Computed values

free film of body-centred tetragonal (P42/mnm) ZnO, Δμ(H2O) of -1.5 eV w.r.t. an isolated water molecule at 0 K, bulk and surface contributions only; one-shot HSE06 on r²SCAN+rVV10 orbitals and geometries (remark: the same calculation in r2SCAN+rVV10 missed its lab check); thickness below which it is more stable than the wurtzite (P63mc) phase (at that phase's density) 2.0 nm